First-principles data

| compound | space group | case | functional | remark | result |
|---|---|---|---|---|---|
| LiMgPtGe | F4̄3m | - | DFT-r2SCAN | - | formation energy from the elements -0.65 eV per atom |
| CeRuGe5 | C2/m | - | DFT-r2SCAN | - | formation energy from the elements -0.28 eV per atom |
| Fe₃Sn | Pm3̄m | - | DFT-r2SCAN | - | formation energy from the elements 0.09 eV per atom |
| Cu₂AlS₃ | Cc | - | DFT-r2SCAN | - | total magnetic moment per atom 0.00 Bohr magnetons per atom |
| Ca3Sn | Pnma | - | DFT-r2SCAN | - | calculated density 3.12 g/cm^3; energy relative to the most stable decomposition products 48 meV atom⁻¹; cohesive energy 2.90 eV per atom; density of states at the Fermi level 0.06 per eV per atom |
| Mg₂GeSiN₄ | Pmn2₁ | - | DFT-r2SCAN | - | theoretical E_g 3.07 eV |
| Te₁₇Se₁₂ | P1 | - | r²SCAN+rVV10 | - | atomic volume 34.7 Å^3/atom |
| La2Co2O3Se2 | I4/mmm | - | DFT-HSE06 | - | theoretical minimum direct band gap 3.00 eV |
| Sm₂Zr₂O₇ | Fd3̄m | - | DFT-HSE06 | 4f levels left out | theoretical E_g 4.91 eV |
| LiV₂N₃ | Cmcm | - | DFT-r2SCAN | - | incompressibility 118 GPa |
| Mg4VO5 | C2/m | u: 2.5, j: 0.52, bands: r2scan, kelvin: 600 | r²SCAN+DMFT on the frontier bands at 600 K with U = 2.5 eV and J = 0.52 eV | - | instantaneous on-site magnetic moment along a single axis from dynamical mean-field theory applied to the frontier bands 2.94 μB |
| Sr₂Ca₂As₂O | I4/mmm | - | AFQMC on cohesion (with the RPA's size correction) | - | atomisation energy per atom calculated with AFQMC 4.14 eV per atom; ratio of the correlation contribution to the total cohesive energy 36 % |